4H-SiC, complex formed by a B substitutional on Si and a Be substitutional on Si, 4H polytype, charge 0, spin 1/2, on the hexagonal site of Si and the hexagonal site of Si, about C1 symmetry, nucleus: Be with 3 C at 1.77 to 1.82 Å, part of the defect, 1.82 Å from the atom with the most spin; HSE06 (remark: the cell is far too small for this state); net p spin on the atom (in its PAW sphere) 0.014 electrons